Compound  Space group  Case  Theory  Remark  Result
rhombohedral BaCa3Rh8In4  R-3m  -  SevenNet-l3i5 (machine-learned potential)  -  elastic stiffness c44 11.22 GPa; highest Gamma-point phonon wavenumber of the calculated cell 227.2 cm⁻¹; formation energy referenced to the R-3m phases of BaRh2In and CaRh2In 14.06 meV/atom; ν (Hill average) 0.343; polycrystalline longitudinal sound velocity 3.274 km/s; transverse elastic wave velocity in the polycrystal 1.599 km/s
orthorhombic Ti4ZnN2  Cmcm  neutral N-site vacancy (V_{N}), 42-atom supercell  DFT-PBEsol  -  electronic DOS in a window of about ±0.4 eV centered on the Fermi energy 0.519 states/eV per atom
triclinic Ge2SbTe4  P-1  -  DFT-PBEsol  -  length of lattice vector a 4.039 Å; unit-cell edge length b 7.069 Å; c-axis length 8.256 Å
tetragonal Sn2SiGe3  I-4m2  -  DFT-PBEsol  -  lowest ω_opt(Γ) (< 0 if imaginary) 49.09 cm⁻¹
Sr2CuO2Br  R-3m  (11-20) surface, 4.0 Å film  SG4  -  ionization energy 3.11 eV
monoclinic ordered PtSe1.8Te0.2  Cm  free-standing 2D crystal, N = 2 layers  r2SCAN+D3(BJ)  -  mean nearest-neighbour distance 2.517 Å; out-of-plane distance between the outermost atoms 8.312 Å; average interlayer distance d 5.440 Å
hexagonal Y4InSnC2  P-6m2  In-site Si (Si_{In}), on 1 of 4 sublattice sites  vdW-DF2  doubtful: it includes the strain energy of another functional's geometry  substitution energy E_sub 0.29 eV
cubic Pd7Ni  Fm-3m  Ni-site Pt (Pt_{Ni}), on 1 of 4 sublattice sites  DFT-PBEsol  -  electronic DOS in a window of about ±0.4 eV centered on the Fermi energy 1.635 states/eV per atom; spin polarization near the Fermi level -22.32 %; highest spin magnetic moment among all atomic sites 0.958 μ_B
tetragonal YCoRuGe2  I-4m2  -  MACE-MPA-0 (machine-learned potential)  -  elastic stiffness c44 56.41 GPa; ν (Hill average) 0.306; polycrystalline longitudinal sound velocity 5.040 km/s; transverse elastic wave velocity in the polycrystal 2.666 km/s; Debye temperature ΘD from the average sound velocity 344.6 K
Fe2Ga2S5  -  In substituting for Fe in a sheet, 1 in 8  HISS  not the ground state; doubtful: this k-mesh is coarse for a metal  E_vac − EF 3.29 eV
monoclinic Mn6CoGe  C2/m  -  DFT-PBEsol  -  volume per atom 11.0 Å³ per atom
Sc5Bi  Cmmm  -  DFT (r2SCAN)  -  length of lattice vector a 4.453 Å; unit-cell edge length b 14.40 Å; c-axis length 4.539 Å; density 4.951 g cm⁻³; mean nearest-neighbour distance 3.161 Å; shortest interatomic contact 3.121 Å